First-principles data

GeBiSbTe₃Se, 2D slab / GGA-PBE (remark: doubtful: the cell and its end members may not have kept one structure) / energy of mixing from GeBiSbTe4 and GeBiSbSe4 as such sheets 3.601 meV/atom